| Crystal | Case | Method | Remark | NQCC C_Q for Ga-71 [MHz] | Quadrupolar asymmetry parameter ηQ |
|---|---|---|---|---|---|
| InGaZnO4 (amorphous, low density, 4.75 g/cm³) | Ga atom (bonded to 4 O at 1.82 to 1.86 Å), undefected host, quenched structure no. 7 | r²SCAN | such values missed their lab check; a learned potential made the glass; the sign means little, as η is near 1 | -9.9 | 0.93 |